DFT results

According to DFT-r2SCAN, RhScLa [P4/nmm] has a DOS at the Fermi level of 1.14 per eV per atom.

According to r²SCAN+rVV10, Na3Sr2YbBiAs2 [Amm2] has a DOS at the Fermi level of 0.098 per eV per atom.